r2SCAN+rVV10 predicts that the point defect N_i in 2H-Se2W has a nearest-neighbour N–Se distance, charge state -1 of 1.88 angstrom.
DD-RSH-CAM predicts that the point defect N_i in cubic SeZn has a nearest-neighbour N–Se distance, charge state +1 of 1.72 angstrom, a nearest-neighbour N–Se distance, charge state 0 of 1.82 angstrom and a nearest-neighbour N–Se distance, charge state -1 of 1.87 angstrom.
HSE06 predicts that the point defect N_i in 2H-MoSe2 [#194] has a nearest-neighbour N–Se distance, charge state 0 of 1.85 angstrom and a nearest-neighbour N–Se distance, charge state -1 of 1.85 angstrom.
HSE06 predicts that the point defect N_i in gamma-InSe has a nearest-neighbour N–Se distance, charge state +1 of 1.88 angstrom, a nearest-neighbour N–In distance, charge state 0 of 2.09 angstrom and a nearest-neighbour N–In distance, charge state -1 of 2.08 angstrom.